| Formula | Symmetry | Theory | WF [eV] |
|---|---|---|---|
| (20-1) monoclinic Co3USi2 surface | No. 12 | PBEsol | 4.0 |
| (112) tetragonal Hg5PdPr surface | No. 123 | r²SCAN | 3.7 |